Relaxed structures from a DFT study of Ga on Al's site near the interface of amorphous Al2O3 on amorphous InGa3Zn2O8

They can include metastable forms and reference structures, such as a clean host or a free molecule. Learned potentials proposed many of the starting structures, and made any amorphous part.

A periodic cell (Al51Ga31In10O158Zn20, charge +1, net moment 1 μB), relaxed in HSE06:
270
Lattice="11 0 0 0 11 0 0 0 25.3497" pbc="T T T"
Ga 8.327 3.934 0.207
O 7.849 9.403 0.221
O 0.264 9.905 0.271
In 2.502 3.88 0.367
O 5.484 7.133 0.379
Zn 7.537 0.354 0.7
Zn 3.589 0.688 0.679
Ga 5.501 5.245 0.933
Ga 9.562 9.1 0.929
Ga 3.388 7.306 0.974
O 3.641 5.444 1.111
O 8.877 5.518 1.08
O 5.798 3.242 1.192
In 10.929 6.188 1.237
O 1.481 7.712 1.173
O 8.977 2.888 1.596
O 0.337 1.001 1.739
O 2.974 2.318 1.659
Zn 10.919 2.884 1.671
O 3.265 10.124 1.737
Zn 1.422 9.695 1.888
O 8.972 10.569 2.127
O 6.266 0.39 2.181
O 0.687 4.501 2.348
O 9.839 7.804 2.319
Ga 6.038 2.134 2.606
O 5.957 5.598 2.739
Zn 8.239 6.424 2.727
O 3.932 7.807 2.711
O 7.184 8.05 2.93
Ga 10.277 0.397 3.142
Zn 8.686 3.693 3.282
Ga 2.824 2.043 3.447
Ga 5.593 7.353 3.383
Ga 3.838 9.904 3.447
In 7.275 10.033 3.444
O 0.358 9.847 3.585
O 4.645 2.578 3.838
O 7.276 2.472 3.924
Zn 4.766 4.62 3.88
O 0.915 6.747 3.881
Ga 10.675 8.092 3.956
O 2.867 0.38 4.132
Ga 1.245 4.837 4.073
O 9.992 1.854 4.281
O 8.644 5.282 4.277
Zn 2.767 7.156 4.253
O 5.414 9.706 4.351
O 1.76 2.981 4.561
O 3.089 5.247 4.634
O 8.61 10.684 4.924
O 2.954 8.925 4.983
Zn 1.594 10.35 5.109
Ga 8.283 1.529 5.199
O 5.159 7.222 5.18
Ga 5.461 2.478 5.549
O 5.885 4.285 5.589
O 9.987 8.031 5.624
O 0.5 4.707 5.809
Zn 10.668 2.923 5.883
Ga 4.587 8.844 5.972
O 6.61 1.154 6.074
In 7.782 5 6.194
Zn 4.772 5.849 6.424
O 8.719 2.869 6.487
In 2.411 3.863 6.515
Zn 10.727 6.35 6.577
O 4.036 2.459 6.728
In 9.094 9.588 6.693
O 0.576 10.304 6.69
O 4.516 10.44 6.969
O 7.076 9.185 7.218
O 0.942 2.478 7.443
Ga 6.286 10.826 7.355
O 9.166 5.731 7.455
O 1.292 7.087 7.474
O 3.576 5.097 7.723
O 6.287 6 7.656
Zn 1.487 0.605 7.778
O 4.203 8.046 7.774
Ga 0.838 8.776 7.792
O 8.864 0.274 8.06
Ga 4.435 1.929 8.436
In 8.04 2.214 8.482
O 10.093 8.891 8.489
O 6.119 1.17 8.677
Zn 2.844 6.702 8.686
Ga 3.852 9.788 8.657
In 6.165 7.825 8.772
O 3.148 0.743 8.884
O 2.031 9.537 8.914
Ga 5.462 4.83 8.963
O 7.128 3.986 9.082
Ga 0.371 2.738 9.224
Zn 8.784 5.118 9.223
O 9.648 3.212 9.521
O 4.487 3.304 9.642
O 5.468 9.703 9.614
O 0.263 0.869 9.692
O 1.616 3.949 9.839
Ga 9.608 10.916 9.759
Ga 9.484 7.916 9.923
O 4.861 6.292 9.966
O 7.767 7.322 9.971
Zn 1.935 0.057 10.378
O 10.046 6.235 10.362
O 8.228 0.987 10.548
Zn 6.297 0.236 10.555
O 2.081 6.917 10.608
Ga 3.088 3.345 10.832
O 9.807 9.47 10.995
In 0.728 5.407 11.158
O 2.976 9.796 11.353
O 2.458 1.754 11.544
In 9.148 2.558 11.664
Zn 7.875 6.288 11.739
Ga 4.479 6.325 11.769
Ga 2.209 8.261 11.889
O 10.993 3.513 11.98
O 5.343 1.004 12.075
O 3.585 4.642 12.055
O 8.244 4.43 12.159
O 6.109 6.869 12.421
Zn 3.704 0.132 12.541
Ga 1.114 1.545 12.848
Ga 9.883 9.074 12.84
O 10.331 1.091 12.851
O 3.514 7.432 12.954
O 8.526 7.82 12.96
O 0.657 8.295 13.004
O 0.634 5.617 13.277
Ga 6.207 1.845 13.424
O 2.008 0.071 13.548
Ga 6.77 8.214 13.537
O 8.053 2.087 13.621
O 6.019 3.653 13.682
Al 0.08 4.024 13.689
Zn 4.138 4.1 13.794
Al 7.852 4.057 13.839
O 6.589 10.005 13.779
O 1.323 2.849 14.1
Al 0.733 7.019 14.279
O 9.767 10.002 14.424
Ga 9.483 0.924 14.589
O 9.583 3.993 14.61
O 7.537 5.569 14.808
Al 3.767 7.451 14.774
O 4.242 5.675 15.034
O 5.552 1.339 15.135
O 5.792 7.581 15.083
O 3.381 9.239 15.087
Al 2.038 10.444 15.167
O 2.132 6.748 15.262
O 10.367 7.248 15.334
Al 6.515 10.819 15.31
O 3.343 3.397 15.539
Al 5.916 5.757 15.629
Al 8.803 6.469 15.751
O 8.114 0.34 15.897
O 10.597 1.872 15.912
Al 1.527 2.488 15.874
Al 2.613 5.108 15.925
Al 10.003 8.965 15.911
O 2.354 0.916 16.077
O 8.315 8.2 16.081
O 0.726 9.618 16.069
Al 4.838 2.656 16.213
O 0.93 4.254 16.17
Al 9.904 3.536 16.399
O 5.873 4.094 16.493
O 5.773 9.78 16.492
Al 6.625 8.193 16.713
Al 4.117 9.312 16.701
O 8.186 2.834 16.943
O 9.069 5.147 16.934
O 4.178 7.629 17.088
O 6.773 6.355 17.164
Al 7.407 4.378 17.345
Al 8.081 1.174 17.461
O 4.408 1.905 17.715
O 2.754 5.299 17.67
O 2.999 10.136 17.672
O 1.666 2.497 17.835
Al 1.236 9.571 17.806
Al 2.8 0.965 17.956
O 10.407 3.433 18.219
Al 1.268 4.325 18.218
Al 3.017 6.961 18.221
O 10.327 9.075 18.15
O 6.644 0.565 18.296
O 1.535 7.909 18.272
O 6.938 8.536 18.428
O 9.468 0.772 18.483
Al 0.036 1.778 18.534
O 1.006 0.178 18.594
O 0.215 5.716 18.563
Al 9.57 5.043 18.932
Al 7.349 6.84 18.902
Al 10.855 7.404 18.948
O 7.6 4.75 19.061
O 9.088 6.843 19.059
Al 5.258 1.475 19.25
Al 9.585 10.21 19.343
Al 6.528 10.054 19.355
O 3.584 0.756 19.712
O 3.587 6.782 19.887
O 4.996 9.239 19.926
O 6.056 2.893 20.108
O 1.927 4.245 20.053
O 6.128 6.445 20.131
O 8.089 9.955 20.211
O 0.553 1.867 20.262
Al 1.058 0.134 20.472
Al 6.272 4.667 20.451
O 2.09 9.67 20.514
O 6.01 0.459 20.632
O 9.884 4.707 20.663
O 0.235 7.465 20.687
Al 2.999 5.431 20.827
Al 3.778 10.253 20.786
O 10.497 10.356 20.81
Al 4.972 7.617 20.889
Al 1.36 3.039 21.22
O 4.452 4.547 21.361
Al 6.728 1.858 21.454
Al 0.126 5.809 21.529
Al 1.745 8.135 21.534
O 6.334 8.7 21.694
O 8.391 2.364 21.95
O 1.894 6.258 21.932
O 3.591 8.449 21.909
Al 7.791 9.723 21.918
O 7.292 4.808 21.957
Al 8.986 4.209 22.123
O 2.736 2.45 22.235
O 1.139 0.35 22.266
O 0.479 3.984 22.392
O 4.026 10.991 22.482
Al 4.221 3.324 22.603
Al 10.73 10.203 22.615
O 9.204 9.091 22.743
O 5.713 2.397 22.825
O 9.85 6.015 22.778
O 5.105 6.717 22.771
O 7.268 0.155 22.906
Al 2.573 0.842 23.042
O 0.864 8.809 23.044
Ga 6.587 5.827 23.312
Al 8.592 1.484 23.495
Al 9.337 7.486 23.531
Al 4.244 8.086 23.494
Al 5.499 10.952 23.502
O 10.063 0.533 23.882
O 9.313 3.709 23.931
O 7.626 7.224 23.953
Al 0.074 3.979 24.069
O 5.465 9.261 24.113
O 4.107 3.532 24.357
O 2.929 8.018 24.629
O 2.156 0.57 24.693
Al 5.759 2.657 24.756
O 6.614 4.606 24.765
Al 1.09 8.389 24.787
O 5.172 0.933 24.922
O 7.577 1.977 24.877
O 0.94 5.173 25.006
O 10.311 7.713 24.992
Al 6.641 8.268 25.023
O 0.59 2.619 25.075
Al 0.453 0.768 25.233

A periodic cell (Al51Ga31In10O158Zn20), relaxed in HSE06:
270
Lattice="11 0 0 0 11 0 0 0 25.3497" pbc="T T T"
Ga 8.375 3.95 0.224
O 7.862 9.384 0.237
O 0.273 9.906 0.282
In 2.53 3.9 0.398
Zn 7.544 0.323 0.719
Zn 3.579 0.69 0.67
O 5.596 7.193 0.687
Ga 9.579 9.089 0.93
Ga 5.531 5.239 0.953
Ga 3.442 7.34 0.974
O 3.676 5.471 1.12
O 8.948 5.501 1.146
O 5.761 3.175 1.211
In 10.978 6.196 1.235
O 1.512 7.718 1.174
O 8.976 2.865 1.598
O 0.334 0.999 1.737
O 2.952 2.309 1.673
Zn 10.927 2.885 1.658
O 3.277 10.132 1.747
Zn 1.436 9.69 1.89
O 6.277 0.35 2.202
O 8.978 10.546 2.154
O 0.731 4.489 2.344
O 9.872 7.804 2.327
Ga 6.035 2.093 2.624
O 3.928 7.823 2.747
O 5.978 5.522 2.783
Zn 8.301 6.416 2.772
Ga 10.288 0.391 3.138
O 7.239 8.005 3.089
Zn 8.677 3.67 3.284
Ga 5.606 7.297 3.328
Ga 2.818 2.026 3.457
Ga 3.846 9.887 3.457
In 7.285 10.008 3.48
O 0.372 9.845 3.594
O 7.275 2.444 3.944
O 4.644 2.546 3.864
Zn 4.77 4.582 3.909
O 0.941 6.739 3.89
Ga 10.704 8.089 3.964
O 2.864 0.365 4.141
Ga 1.253 4.828 4.078
O 9.996 1.836 4.291
O 8.678 5.239 4.309
Zn 2.796 7.143 4.286
O 5.414 9.748 4.388
O 1.753 2.964 4.576
O 3.095 5.217 4.662
O 2.951 8.921 5.012
O 8.613 10.672 4.965
Zn 1.595 10.342 5.121
Ga 8.295 1.515 5.22
O 5.13 7.215 5.15
Ga 5.468 2.456 5.569
O 5.895 4.261 5.624
O 10.02 8.025 5.635
O 0.513 4.703 5.819
Zn 10.689 2.916 5.873
Ga 4.602 8.845 5.966
O 6.629 1.156 6.119
In 7.797 4.975 6.214
Zn 4.793 5.863 6.423
O 8.743 2.851 6.508
In 2.429 3.868 6.517
Zn 10.738 6.342 6.59
O 4.035 2.446 6.741
In 9.108 9.573 6.716
O 0.58 10.298 6.707
O 4.53 10.434 6.986
O 7.088 9.176 7.237
Ga 6.297 10.816 7.383
O 0.952 2.48 7.454
O 9.18 5.718 7.471
O 1.319 7.067 7.479
O 3.61 5.09 7.737
O 6.3 6.008 7.659
Zn 1.49 0.607 7.776
O 4.216 8.04 7.777
Ga 0.853 8.757 7.792
O 8.86 0.258 8.104
Ga 4.434 1.922 8.45
In 8.04 2.214 8.499
O 10.11 8.841 8.477
O 6.117 1.167 8.7
Zn 2.86 6.696 8.708
Ga 3.859 9.776 8.662
In 6.171 7.823 8.78
O 3.145 0.73 8.88
O 2.039 9.514 8.923
Ga 5.447 4.831 8.953
O 7.121 3.99 9.066
Ga 0.37 2.744 9.227
Zn 8.779 5.128 9.244
O 9.651 3.22 9.546
O 5.476 9.702 9.624
O 0.26 0.877 9.709
O 4.482 3.3 9.652
Ga 9.594 10.952 9.811
O 1.6 3.956 9.862
Ga 9.493 7.913 9.929
O 4.859 6.296 9.97
O 7.774 7.317 9.975
Zn 1.935 0.044 10.368
O 10.055 6.238 10.383
Zn 6.291 0.246 10.567
O 8.216 1.023 10.577
O 2.099 6.907 10.642
Ga 3.08 3.349 10.837
O 9.789 9.48 10.996
In 0.72 5.401 11.208
O 2.987 9.794 11.347
O 2.45 1.746 11.517
In 9.162 2.605 11.691
Zn 7.844 6.312 11.748
Ga 4.443 6.359 11.772
Ga 2.202 8.275 11.905
O 5.33 1.017 12.078
O 10.984 3.551 12.074
O 8.192 4.451 12.148
O 3.574 4.657 12.05
O 6.081 6.907 12.42
Zn 3.689 0.143 12.54
O 10.306 1.066 12.821
Ga 1.085 1.534 12.803
Ga 9.863 9.101 12.852
O 3.502 7.461 12.985
O 8.506 7.844 12.97
O 0.635 8.324 12.999
O 0.67 5.648 13.308
Ga 6.204 1.852 13.422
O 1.986 0.058 13.522
Ga 6.749 8.239 13.547
O 8.046 2.101 13.623
O 6.007 3.659 13.701
Al 0.154 4.062 13.838
Zn 4.133 4.13 13.783
Al 7.838 4.086 13.838
O 6.577 10.03 13.795
O 1.378 2.798 14.046
Al 0.726 7.066 14.287
O 9.729 10.024 14.438
Ga 9.462 0.944 14.579
O 9.546 4.023 14.598
O 7.516 5.603 14.802
Al 3.763 7.5 14.825
O 4.223 5.706 15.026
O 5.54 1.356 15.13
O 5.792 7.611 15.1
O 3.407 9.301 15.098
Al 2.045 10.475 15.155
O 2.116 6.813 15.282
O 10.354 7.287 15.334
Al 6.501 10.838 15.328
O 3.33 3.434 15.522
Al 5.897 5.791 15.63
Al 8.794 6.498 15.735
Al 1.517 2.517 15.821
O 8.094 0.375 15.913
O 10.577 1.91 15.879
O 0.858 4.297 15.89
Al 2.561 5.135 15.866
Al 9.986 9.001 15.939
O 0.714 9.659 16.04
O 2.337 0.959 16.052
O 8.305 8.222 16.094
Al 4.835 2.699 16.174
Al 9.876 3.572 16.378
O 5.865 4.128 16.489
O 5.779 9.799 16.527
Al 6.634 8.213 16.741
Al 4.114 9.353 16.74
O 9.06 5.189 16.931
O 8.175 2.877 16.953
O 4.111 7.642 17.019
O 6.755 6.376 17.173
Al 7.394 4.426 17.35
Al 8.06 1.217 17.473
O 2.661 5.306 17.611
O 2.96 10.199 17.641
O 4.402 1.944 17.667
O 1.642 2.577 17.77
Al 1.21 9.63 17.772
Al 2.776 1.03 17.914
O 10.283 9.129 18.11
O 10.424 3.484 18.192
Al 2.942 6.977 18.151
O 1.488 7.966 18.234
O 6.636 0.616 18.328
Al 1.28 4.345 18.337
O 9.462 0.829 18.479
Al 0.026 1.816 18.523
O 6.932 8.535 18.467
O 0.995 0.227 18.575
O 0.218 5.745 18.587
Al 9.563 5.073 18.942
Al 7.344 6.835 18.929
Al 10.843 7.45 18.95
O 7.605 4.786 19.07
O 9.089 6.873 19.076
Al 5.234 1.546 19.211
Al 9.554 10.262 19.341
Al 6.475 10.066 19.382
O 4.82 9.361 19.647
O 3.499 0.931 19.667
O 3.554 6.803 19.779
O 6.062 2.905 20.116
O 1.972 4.259 20.069
O 6.052 6.437 20.083
O 0.573 1.913 20.238
O 8.06 10.076 20.219
Al 1.081 0.167 20.467
Al 6.239 4.689 20.487
O 5.823 0.465 20.622
Al 5 7.835 20.627
O 2.184 9.752 20.58
O 9.887 4.71 20.665
O 0.275 7.513 20.67
Al 3.864 10.462 20.675
Al 3.035 5.5 20.822
O 10.535 10.346 20.766
Al 1.392 3.046 21.242
O 4.463 4.591 21.374
Al 6.672 1.825 21.475
Al 0.129 5.846 21.522
Al 1.812 8.163 21.524
O 6.347 8.574 21.604
O 1.887 6.262 21.917
O 3.677 8.238 21.868
Al 7.698 9.571 21.884
O 8.354 2.334 21.975
O 7.299 4.839 21.965
Al 8.984 4.202 22.134
O 1.1 0.416 22.262
O 2.768 2.461 22.252
O 0.483 3.984 22.392
O 4.003 10.946 22.476
Al 10.718 10.192 22.581
Al 4.226 3.386 22.651
O 9.193 9.072 22.705
O 7.196 0.096 22.846
O 5.715 2.45 22.839
O 9.866 6.054 22.754
Al 2.567 0.834 23.036
O 0.902 8.841 23.03
Ga 6.629 5.789 23.389
O 4.978 6.394 23.41
Al 8.52 1.346 23.463
Al 9.339 7.495 23.539
Al 4.278 7.959 23.474
Al 5.465 10.834 23.515
O 10.032 0.48 23.868
O 9.319 3.794 23.942
O 7.668 7.173 24.048
Al 0.085 3.974 24.069
O 5.462 9.168 24.134
O 4.11 3.486 24.41
O 2.957 8.064 24.636
O 2.146 0.561 24.687
Al 5.769 2.601 24.775
Al 1.125 8.409 24.777
O 5.164 0.875 24.901
O 7.584 1.901 24.865
O 6.683 4.56 24.858
O 0.97 5.154 25.01
O 10.345 7.718 24.984
O 0.555 2.6 25.068
Al 6.647 8.224 25.071
Al 0.438 0.759 25.22

A periodic cell (Al51Ga31In10O158Zn20, charge +2), relaxed in HSE06:
270
Lattice="11 0 0 0 11 0 0 0 25.3497" pbc="T T T"
O 7.836 9.395 0.211
Ga 8.265 3.928 0.29
O 5.435 7.126 0.308
O 0.238 9.898 0.281
In 2.467 3.875 0.414
Zn 7.533 0.341 0.701
Zn 3.563 0.675 0.71
Ga 5.46 5.256 0.93
Ga 9.536 9.088 0.946
Ga 3.316 7.303 1.015
O 3.605 5.449 1.128
O 8.852 5.517 1.088
O 5.796 3.249 1.2
In 10.901 6.172 1.233
O 1.428 7.704 1.184
O 8.955 2.874 1.638
O 2.963 2.302 1.677
Zn 10.898 2.851 1.739
O 3.237 10.092 1.734
O 0.319 0.969 1.783
Zn 1.385 9.714 1.912
O 8.952 10.56 2.125
O 6.251 0.385 2.178
O 0.704 4.487 2.327
O 9.816 7.787 2.324
Ga 6.022 2.126 2.61
O 5.937 5.613 2.725
Zn 8.21 6.42 2.744
O 3.906 7.797 2.726
O 7.156 8.054 2.895
Ga 10.234 0.369 3.188
Zn 8.677 3.673 3.336
Ga 5.575 7.364 3.399
Ga 3.816 9.877 3.448
In 7.256 10.031 3.446
Ga 2.819 2.03 3.466
O 0.333 9.828 3.604
O 4.634 2.576 3.84
O 7.249 2.462 3.942
Zn 4.768 4.62 3.883
O 0.903 6.731 3.875
Ga 10.659 8.069 3.961
O 2.855 0.358 4.129
Ga 1.24 4.824 4.068
O 9.97 1.874 4.281
O 8.63 5.285 4.287
Zn 2.748 7.141 4.292
O 5.4 9.674 4.34
O 1.741 2.969 4.561
O 3.08 5.232 4.63
O 8.633 10.687 4.895
O 2.942 8.912 4.998
Zn 1.584 10.337 5.116
Ga 8.271 1.524 5.214
O 5.152 7.211 5.192
Ga 5.47 2.472 5.544
O 5.886 4.282 5.586
O 9.966 8.019 5.625
O 0.489 4.702 5.803
Zn 10.656 2.924 5.896
Ga 4.58 8.835 5.983
O 6.603 1.128 6.067
In 7.776 5.008 6.208
Zn 4.771 5.831 6.433
O 8.705 2.869 6.495
In 2.406 3.859 6.509
Zn 10.723 6.345 6.574
O 4.038 2.458 6.717
In 9.096 9.59 6.688
O 0.556 10.306 6.688
O 4.515 10.435 6.967
O 7.078 9.179 7.205
O 0.94 2.473 7.439
Ga 6.284 10.817 7.37
O 9.169 5.731 7.464
O 1.287 7.096 7.455
O 3.556 5.098 7.716
O 6.291 5.989 7.66
Zn 1.489 0.601 7.771
O 4.204 8.044 7.784
Ga 0.831 8.779 7.79
O 8.861 0.273 8.053
Ga 4.437 1.933 8.424
In 8.044 2.214 8.49
O 10.09 8.903 8.496
O 6.123 1.18 8.671
Zn 2.836 6.701 8.666
Ga 3.853 9.791 8.659
In 6.171 7.826 8.767
O 3.151 0.748 8.879
O 2.028 9.546 8.901
Ga 5.49 4.827 8.98
O 7.148 3.987 9.114
Ga 0.381 2.736 9.22
Zn 8.803 5.111 9.229
O 9.661 3.212 9.523
O 4.497 3.311 9.629
O 5.483 9.717 9.596
O 0.265 0.871 9.692
Ga 9.615 10.91 9.749
O 1.621 3.956 9.829
Ga 9.482 7.922 9.925
O 4.881 6.293 9.964
O 7.763 7.345 9.984
Zn 1.934 0.059 10.367
O 10.037 6.24 10.377
Zn 6.312 0.243 10.545
O 8.239 0.988 10.542
O 2.071 6.926 10.58
Ga 3.098 3.357 10.813
O 9.812 9.473 11
In 0.733 5.413 11.143
O 2.991 9.8 11.332
O 2.475 1.766 11.528
In 9.158 2.564 11.652
Zn 7.897 6.29 11.733
Ga 4.506 6.319 11.76
Ga 2.214 8.265 11.856
O 0.014 3.51 11.971
O 3.599 4.645 12.047
O 5.364 1.019 12.065
O 8.266 4.436 12.164
O 6.128 6.855 12.436
Zn 3.717 0.156 12.5
O 10.347 1.1 12.843
Ga 1.127 1.569 12.823
Ga 9.898 9.075 12.841
O 3.522 7.429 12.919
O 8.549 7.811 12.979
O 0.678 8.306 12.998
O 0.65 5.627 13.268
Ga 6.223 1.862 13.411
O 2.027 0.091 13.518
Ga 6.788 8.216 13.527
O 8.069 2.101 13.616
O 6.031 3.667 13.69
Al 0.098 4.034 13.671
Zn 4.144 4.099 13.782
Al 7.871 4.062 13.84
O 6.608 10.004 13.766
O 1.339 2.858 14.095
Al 0.749 7.03 14.27
O 9.791 10.005 14.426
Ga 9.512 0.928 14.569
O 9.61 4.009 14.606
Al 3.772 7.443 14.715
O 7.553 5.566 14.827
O 4.248 5.678 15.029
O 5.574 1.348 15.126
O 5.791 7.583 15.079
O 3.394 9.224 15.066
Al 2.061 10.448 15.121
O 2.148 6.754 15.259
O 10.389 7.266 15.337
Al 6.54 10.83 15.287
O 3.357 3.398 15.539
Al 5.921 5.761 15.621
Al 8.826 6.489 15.736
O 8.143 0.352 15.867
O 10.625 1.873 15.915
Al 1.558 2.482 15.861
Al 2.627 5.112 15.925
Al 10.023 8.979 15.922
O 0.769 9.621 16.041
O 2.391 0.902 16.064
O 8.32 8.207 16.093
Al 4.862 2.664 16.198
O 0.947 4.253 16.178
Al 9.947 3.555 16.379
O 5.886 4.102 16.492
O 5.793 9.797 16.473
Al 6.617 8.193 16.697
Al 4.14 9.306 16.662
O 8.226 2.868 16.91
O 9.1 5.173 16.933
O 6.77 6.364 17.174
O 4.229 7.653 17.154
Al 7.429 4.402 17.314
Al 8.142 1.209 17.408
O 4.437 1.927 17.715
O 2.762 5.299 17.677
O 3.067 10.136 17.683
O 1.694 2.479 17.82
Al 1.293 9.58 17.759
Al 2.845 0.965 17.933
O 10.337 9.086 18.078
O 6.697 0.617 18.239
O 10.444 3.446 18.209
Al 1.258 4.319 18.203
Al 3.034 6.957 18.223
O 1.567 7.933 18.273
O 6.861 8.558 18.432
O 9.503 0.774 18.451
Al 0.071 1.772 18.498
O 0.235 5.752 18.545
O 1.043 0.15 18.589
Al 9.581 5.081 18.874
Al 7.335 6.857 18.899
Al 10.862 7.441 18.894
O 7.622 4.754 19.04
O 9.082 6.886 19.024
Al 5.314 1.519 19.235
Al 6.642 10.139 19.273
Al 9.644 10.216 19.308
O 3.665 0.729 19.698
O 3.574 6.739 19.909
O 1.862 4.186 20.047
O 0.549 1.827 20.232
O 6.096 2.88 20.162
O 6.163 6.424 20.184
O 8.138 9.942 20.171
O 5.25 9.196 20.293
Al 1.077 0.115 20.467
Al 6.378 4.632 20.454
O 6.056 0.449 20.559
O 9.896 4.787 20.604
O 0.22 7.568 20.641
O 2.174 9.684 20.556
Al 2.92 5.365 20.799
O 10.53 10.326 20.79
Al 3.808 10.332 20.852
Al 4.896 7.357 21.052
Al 1.263 3.011 21.238
O 4.398 4.565 21.378
Al 0.031 5.949 21.436
Al 6.748 1.796 21.543
O 6.066 8.886 21.486
Al 1.739 8.149 21.557
O 1.787 6.2 21.882
Al 7.719 9.807 21.864
O 8.432 2.356 21.96
O 7.381 4.782 21.96
O 3.559 8.325 21.982
Al 9.118 4.171 22.096
O 1.128 0.352 22.262
O 2.67 2.491 22.273
O 0.194 3.767 22.397
O 4.006 0.018 22.509
Al 4.184 3.349 22.627
Al 10.692 10.228 22.611
O 9.117 9.125 22.704
O 7.142 0.188 22.83
O 5.685 2.432 22.841
O 9.846 6.032 22.766
O 5.155 6.679 22.793
O 0.808 8.806 23.043
Al 2.534 0.871 23.072
Ga 6.656 5.773 23.319
Al 9.321 7.519 23.512
Al 5.47 10.94 23.548
Al 8.742 1.736 23.601
Al 4.246 8.012 23.58
O 10.066 0.568 23.905
O 7.621 7.225 23.932
O 9.271 3.621 24.006
Al 0.046 3.925 24.112
O 5.474 9.232 24.079
O 4.075 3.536 24.386
O 2.134 0.555 24.712
O 2.888 8.003 24.655
Al 5.727 2.65 24.768
O 6.603 4.6 24.78
Al 1.051 8.391 24.799
O 5.133 0.93 24.943
O 7.544 1.961 24.897
O 0.913 5.157 24.979
O 10.278 7.718 24.984
Al 6.64 8.253 25.021
O 0.578 2.599 25.135
Al 0.441 0.751 25.279
